First-principles data

* clean (-111) face of ZrO<sub>2</sub> in the monoclinic phase, surface Zr atom (bonded to 6 O, and to Xe of the adsorbate; 1.2 Å below the adsorbate-free surface's top heavy atom) beside reacted XeF2 (split into Xe (on Zr) and 2 × F (on Zr)), coverage 0.75 per nm²: HSE06 ΔSCF on r2SCAN+rVV10 geometries (remark: its lab check passed, but had no case like this; other products may be lower; less sure for a transition metal in a compound) Zr 3d5/2 CLS relative to the substrate component 0.13 eV